Q: What does DFT-r2SCAN give for O$_8$Sr$_6$Ta (Fm$\bar{3}$m, no. 225)?
A: The net spin moment is 0.00 μ_B/atom.

Task: estimate the r2SCAN with HSE06 band edges result for substitutional niobium on the tungsten site in β-La$_2$O$_6$W (P2$_1$2$_1$2$_1$, no. 19) (Wyckoff site 4a, (x, y, z) = (0.05, 0.73, 0.82), atomic chemical potentials minimizing the defect formation energy).
Answer: energy of defect formation with the Fermi level at the gap centre 0.21 eV

Q: What does DFT-r2SCAN give for Ra2EuBiO6 (R-3)?
A: The mean atomic volume is 16.8 Å³ per atom.

Q: What does DFT-r2SCAN give for Au$_2$La$_3$Pt (Immm, no. 71)?
A: The Pt-site V$_{zz}$ is -6.68 ×10²¹ V/m², the η$_Q$(Pt) is 0.28, the Au-site V$_{zz}$ is -9.12 ×10²¹ V/m², the η$_Q$(Au) is 0.72, the Au quadrupolar coupling constant C$_Q$ (absolute value) is 121 MHz and the highest ν$_{NQR}$(Au) is 65.4 MHz.

Task: estimate the r2SCAN+U result for CsFeMo2O8 (P-3) (300 K).
Answer: Λ$_{median}$ of heat-carrying phonons 3.4 nm and median lifetime of heat-carrying phonons 1.9 ps

Task: estimate the DFT-r2SCAN result for CrMnRuGe (I-4m2).
Answer: net spin moment 0.20 μ_B/atom

Q: What does DFT-r2SCAN give for Sc2IrPt (P4/mmm)?
A: The Ir quadrupolar coupling constant C$_Q$ (absolute value) is 145 MHz, the highest ν$_{NQR}$(Ir) is 72.3 MHz, the Pt-site V$_{zz}$ is 1.66 ×10²¹ V/m² and the η$_Q$(Pt) is 0.00.

Task: estimate the r2SCAN with HSE06 band edges result for La on Si's site in zinc-blende GeSi (F-43m) (in the growth that favours it most) (remark: further charges may be stable).
Answer: formation energy (charge +1, Fermi level at VBM) 3.73 eV

Q: What does r2SCAN+rVV10 give for Ag$_2$CeLaSb$_4$ (P4mm, no. 99)?
A: The 5d orbital population per La atom (occupied states) is 2.2, the mean energy of the filled lanthanum 5d states measured from the Fermi level is -2.49 eV, the 4f orbital population per La atom (occupied states) is 0.2, the mean energy of the filled lanthanum 4f states measured from the Fermi level is -1.36 eV, the 5d orbital population per Ce atom (occupied states) is 2.3 and the mean energy of the filled cerium 5d states measured from the Fermi level is -2.57 eV.

Task: estimate the r2SCAN with HSE06 band edges result for substitutional cobalt on the magnesium site in Ca$_2$MgO$_3$ (P$\bar{3}$m1, no. 164).
Answer: (+3/+2) thermodynamic transition level above the valence band edge 0.01 eV and (+3/+2) thermodynamic transition level below the conduction band edge 5.72 eV

Q: What does DFT-r2SCAN give for Cu3Au-type HfIr$_3$?
A: The Ir-site V$_{zz}$ is -3.28 ×10²¹ V/m², the η$_Q$(Ir) is 0.00, the Ir quadrupolar coupling constant C$_Q$ (absolute value) is 64.6 MHz and the highest ν$_{NQR}$(Ir) is 32.3 MHz.

Q: What does r2SCAN+rVV10 with HSE06 band edges give for Pb on Bi's site in Bi(HSeO3)(SeO3) (Cc) (in the growth that favours it most)?
A: The energy of defect formation with the Fermi level at the gap centre is -0.14 eV.

Task: estimate the DFT-r2SCAN result for the Mössbauer signal from 193Ir nuclei in Ir$_2$Li$_6$O$_7$ (P$\bar{1}$, no. 2).
Answer: Mössbauer quadrupole splitting of iridium -4.24 mm/s, Ir-site V$_{zz}$ -26.4 ×10²¹ V/m² and η$_Q$(Ir) 0.51

Task: estimate the r2SCAN + SOC result for O$_7$P$_2$Pt (P2$_1$/c, no. 14).
Answer: intrinsic carrier density at 900 K 1.7e+15 per cm³

Q: What does r2SCAN+rVV10 give for BBiS$_4$Sn (P2$_1$, no. 4)?
A: The rms displacement u$_{rms}$ of Bi along [100] at T = 298 K is 0.123 angstrom, the rms vibrational amplitude of Bi in the b direction at 298 K is 0.131 angstrom, the r.m.s. amplitude of thermal vibration of Bi along the c-axis at T = 298 K is 0.116 angstrom, the rms displacement u$_{rms}$ of Sn along [100] at T = 298 K is 0.128 angstrom, the rms vibrational amplitude of Sn in the b direction at 298 K is 0.153 angstrom and the r.m.s. amplitude of thermal vibration of Sn along the c-axis at T = 298 K is 0.139 angstrom.

Q: What does DFT-r2SCAN give for CuP$_3$Si$_2$ (Imm2, no. 44)?
A: The single-axis rms displacement u$_{rms}$ (Cu, 0 K) is 0.045 angstrom, the single-axis rms displacement u$_{rms}$ (Si, 0 K) is 0.048 angstrom and the single-axis rms displacement u$_{rms}$ (P, 0 K) is 0.047 angstrom.

Q: What does r2SCAN + SOC give for CHfInV (P6$_3$mc, no. 186)?
A: The magnetic anisotropy energy density is -0.11 MJ/m³ and the E$_{MAE}$ is -0.043 meV per magnetic atom.

Q: What does DFT-r2SCAN give for Y6AuSe2S3 (C2/m)?
A: The Au-site V$_{zz}$ is -3.88 ×10²¹ V/m², the η$_Q$(Au) is 0.28, the Au quadrupolar coupling constant C$_Q$ (absolute value) is 51.3 MHz and the highest ν$_{NQR}$(Au) is 26.0 MHz.

Q: What does DFT-r2SCAN give for InMgPt$_4$Sc$_2$ (P4/mmm, no. 123)?
A: The Pt-site V$_{zz}$ is 4.92 ×10²¹ V/m² and the η$_Q$(Pt) is 0.52.

Q: What does r2SCAN+rVV10 with HSE06 band edges give for R32 Ni3S2(10-11) on Pnnm FeSe2(101) (remark: this method failed a lab check: a barrier's change between two metals on one substrate)?
A: The Schottky barrier Φ$_n$ is 0.65 eV and the Schottky barrier Φ$_p$ is 0.90 eV.

Task: estimate the DFT-r2SCAN result for AuBPd$_3$ (C2/m, no. 12).
Answer: Au-site V$_{zz}$ 7.23 ×10²¹ V/m², η$_Q$(Au) 0.00, Au quadrupolar coupling constant C$_Q$ (absolute value) 95.6 MHz and highest ν$_{NQR}$(Au) 47.8 MHz

Task: estimate the DFT-r2SCAN result for IrMnTaZn (I$\bar{4}$m2, no. 119).
Answer: Mn quadrupolar coupling constant C$_Q$ (absolute value) 3.56 MHz, highest ν$_{NQR}$(Mn) 1.07 MHz, Ir-site V$_{zz}$ -0.26 ×10²¹ V/m², η$_Q$(Ir) 0.00, Ir quadrupolar coupling constant C$_Q$ (absolute value) 5.23 MHz and highest ν$_{NQR}$(Ir) 2.61 MHz

Q: What does r2SCAN + SOC give for Al$_4$Ni$_5$V (P4/mmm, no. 123)?
A: The magnetic anisotropy energy density is -0.18 MJ/m³ and the E$_{MAE}$ is -0.14 meV per magnetic atom.

Task: estimate the DFT-r2SCAN result for the neutral silicon vacancy in La$_2$O$_7$Si$_2$ (P1, no. 1) (Wyckoff position 1a at (0.58, 0.44, 0.36), Si-rich limit).
Answer: defect formation enthalpy ΔH$_f$ 11.46 eV

Q: What does DFT-r2SCAN give for the Mössbauer signal from 197Au nuclei in Au$_2$InMg$_4$ (R$\bar{3}$m, no. 166)?
A: The Mössbauer quadrupole splitting of gold is 0.16 mm/s, the Au-site V$_{zz}$ is 1.48 ×10²¹ V/m² and the η$_Q$(Au) is 0.00.

Task: estimate the DFT-r2SCAN result for BaSr3Ag2 (C2/m).
Answer: net spin moment 0.04 μ_B/atom

Task: estimate the r2SCAN + SOC result for CoCr$_5$V$_6$ (Immm, no. 71).
Answer: magnetic anisotropy energy density 0.053 MJ/m³ and E$_{MAE}$ 0.0041 meV per magnetic atom

Q: What does r2SCAN+rVV10 with HSE06 band edges give for an indium-on-selenium antisite defect in BaIn$_2$Se$_4$ (Fddd, no. 70) (Wyckoff position 32h (0.02, 0.09, 0.75), at the chemical potential limit most favourable to the defect) (remark: further charges may be stable)?
A: The formation energy (charge +3, Fermi level at VBM) is -1.02 eV and the formation energy (charge +1, Fermi level at VBM) is 0.06 eV.

Q: What does DFT-r2SCAN give for Be4TeO7 (F-43m) (remark: signs depend on the cell's orientation)?
A: The nonlinear optical coefficient d$_{14}$ is -0.12 pm/V.

Task: estimate the r2SCAN+rVV10 shifted to the HSE06 gap result for IrMoSe4 (P1).
Answer: refractive index n (λ → ∞) 3.64, high-frequency relative permittivity 13.4, real part of the complex refractive index at 589 nm 4.52, zero-frequency electronic birefringence Δn(0) 0.747, Δn at 589 nm 1.455 and energy at which direct absorption first reaches 1 per micrometre 1.36 eV

Q: What does r2SCAN + SOC give for C$_3$Eu$_4$I$_3$LiN$_6$ (P6$_3$/mmc, no. 194)?
A: The orbital contribution to the I magnetic moment with spins oriented along the c axis is 0.002 μ_B and the I orbital moment for magnetization along the a axis is 0.002 μ_B.

Task: estimate the r2SCAN with HSE06 band edges result for a vanadium-on-bismuth antisite defect in tetragonal scheelite BiO$_4$V (I4$_1$/a, no. 88) (Δμ at the growth limit of lowest defect ΔH$_f$).
Answer: formation energy (charge +2, Fermi level at VBM) -1.07 eV, formation energy (charge +1, Fermi level at VBM) 0.05 eV, formation energy (charge 0, Fermi level at VBM) 1.73 eV and formation energy (charge -1, Fermi level at VBM) 4.13 eV